DFT results

Task: estimate the r2SCAN-D4//ωB97X-D3(BJ) result for Cl⁻ formation from gaseous MoOCl₄ by electron-induced ion-pair dissociation, leaving MoOCl₃⁺ (remark: not checked against measurements).
Answer: thermochemical threshold Eth(0 K) 7.19 eV

Q: What does HSE give for calcium and tungsten co-doped tetragonal-phase ZrO₂ (P42/nmc), at 6.25% and 6.25% of cation sites, respectively (zero external stress, random alloy modelled by one Zr₂₈Ca₂W₂O₆₄ SQS) (remark: not checked against measurements; the tetragonal cell is distorted, and is tetragonal only on average)?
A: The computed energy gap (counting any defect levels) is 4.54 eV.

Q: What does HSE06 ΔSCF on r2SCAN geometries give for an O atom (of a hydroxyl; neighbours Ga at 1.87 Å (which has 4 O), In at 2.21 Å (6 O); H at 0.991 Å; 0.99 Å from the defect) at interstitial H (charge +1; as a hydroxyl; nearest metals Ga at 2.4 Å, Ga at 2.5 Å, In at 2.5 Å, In at 2.6 Å and Zn at 3.3 Å) in amorphous InGaZnO4 (remark: a learned potential made the glass; without the cell's charged background, about 0.2 eV higher per unit of positive charge)?
A: The ΔEB(O 1s) with respect to the pristine-film O average is 1.49 eV.

Q: What does optB88-vdW//rev-vdW-DF2 give for the reaction Rh(hfac)(CO)2(g) + 3 HCOOH(g) → Rh(s) + 10 CO(g) + 1/2 H2(g) + 6 HF(g) (hfac: hexafluoroacetylacetonate) (remark: this method missed its lab check, putting depositions too far uphill)?
A: The ΔE_rxn (electronic) is 7.02 eV, the reaction free energy at 200 °C with each gas at 1 bar is -2.99 eV, the reaction free energy at 300 °C with each gas at 1 bar is -4.87 eV and the reaction free energy at 400 °C with each gas at 1 bar is -6.74 eV.